DFT results

Task: estimate the rigid-ion Morse (force field) result for O8 Si1 Sn3 [Cmmm] (at p = 5 GPa).
Answer: volume 10.8 Å³ per atom